crystal, symmetry, case, method, lattice thermal conductivity along [001] at 300 K obtained by solving the BTE with r2SCAN force constants [W/(m·K)]
monoclinic MgN₄Si₂Zn, "P2₁, #4", "temperature: 300, grain: 20", r2SCAN meta-GGA, 36.02
orthorhombic InNbP₄Rb₄, "I222, #23", temperature: 300, r2SCAN meta-GGA, 1.87
monoclinic GaO₄Sb, "P2₁/c, #14", temperature: 300, r2SCAN meta-GGA, 21.23
trigonal GaInO₆Te, "P312, #149", temperature: 300, r2SCAN meta-GGA, 13.81
monoclinic O₉Ta₂Ti₂, "C2/m, #12", temperature: 300, r2SCAN meta-GGA, 3.72
InGaSe3, P61, temperature: 300, r2SCAN+rVV10, 1.97
orthorhombic GeOsS, "Pmn2₁, #31", temperature: 300, r2SCAN+rVV10, 26.80
triclinic CuIn₇Se₁₀, "P1, #1", temperature: 300, r2SCAN meta-GGA, 1.46
tetragonal Bi₂LaLi₃O₁₂Te₂, "I4₁/acd, #142", temperature: 300, r2SCAN meta-GGA, 1.02
rhombohedral As₃BrPr₂Sr₂, "R3̄m, #166", temperature: 300, r2SCAN+rVV10, 1.61
orthorhombic Cs₃CuSi₄, "Pmmn, #59", temperature: 300, r2SCAN meta-GGA, 1.45
VO(PO4), C2, temperature: 300, r2SCAN meta-GGA, 6.69
rhombohedral BBeNO, "R3m, #160", temperature: 300, r2SCAN meta-GGA, 257.63
Sc2HfO5, Cmcm, temperature: 300, r2SCAN meta-GGA, 13.65
monoclinic AcO₆Rh₃, "C2/m, #12", temperature: 300, r2SCAN meta-GGA, 10.30
epsilon-Lu₂S₃, -, temperature: 300, r2SCAN meta-GGA, 7.66